{"formula": "GeSb4Se8Sn", "sg": "#10", "xc": "PET-OMat-S (machine-learned potential)", "formation energy from the elements [eV per atom]": -0.07}
{"formula": "Hg3LiO2", "sg": "#166", "xc": "DFT (LDA)", "formation energy from the elements [eV per atom]": -0.66}
{"formula": "Pb5S2Se2Te", "sg": "#166", "xc": "DFT (PBEsol)", "formation energy from the elements [eV per atom]": -0.50}
{"formula": "AsGa3InP3", "sg": "#38", "xc": "DFT (PBEsol)", "formation energy from the elements [eV per atom]": -0.32}
{"formula": "TaNbSb2", "sg": "Imm2", "xc": "DFT (PBE)", "formation energy from the elements [eV per atom]": -0.05}
{"formula": "WTe3O12", "sg": "Pmm2", "xc": "DFT (LDA)", "formation energy from the elements [eV per atom]": -1.19}
{"formula": "CSeZr2 MAX phase", "sg": "#194", "xc": "SevenNet-0 (machine-learned potential)", "formation energy from the elements [eV per atom]": -1.21}
{"formula": "As5B2Ga2In", "sg": "#119", "xc": "DFT (PBEsol)", "formation energy from the elements [eV per atom]": 0.05}
{"formula": "CCrNTi", "sg": "#160", "xc": "PET-OMat-S (machine-learned potential)", "formation energy from the elements [eV per atom]": -0.75}
{"formula": "CdMnTe2", "sg": "#123", "xc": "DFT (PBE)", "remark": "not the ground state", "formation energy from the elements [eV per atom]": -0.13}
{"formula": "Mn2OS", "sg": "P21/m", "xc": "DFT (PBEsol)", "remark": "doubtful", "formation energy from the elements [eV per atom]": -0.87}
{"formula": "Bi2SeTe", "sg": "#156", "xc": "optB88-vdW", "formation energy from the elements [eV per atom]": -0.27}